We ran PET-OMat-S (machine-learned potential) on CuZn$_{2}$Al (space group I-4m2, no. 119) and found that its shear modulus (VRH average) is 11.28 GPa, its aggregate Young's modulus Y (VRH) is 32.50 GPa, its elastic constant C$_{11}$ is 133.8 GPa, its elastic constant C$_{12}$ is 72.43 GPa, its elastic constant C$_{13}$ is 72.09 GPa and its elastic constant C$_{33}$ is 124.1 GPa. When chalcopyrite ZnGeAs2 (space group I-42d) (at 2 GPa) is calculated with vdW-DF3-opt2 (remark: doubtful: the gap is so narrow that the bands may be crossed or inverted), the computed bandgap is 0.0 eV. In the lab, ZnGeAs2 (chalcopyrite, I-42d) at ambient pressure shows a band gap of 1.16 eV.